crystal  space group  system  functional  result
Au2In2SeS3  C2, No. 5  -  r2SCAN  me* 0.51 m_e
InGaPAs  P3m1, No. 156  +1.2% (0001) biaxial strain  GFN1-xTB (tight binding)  lowest zone-center optical phonon frequency (negative if imaginary) 40.50 cm⁻¹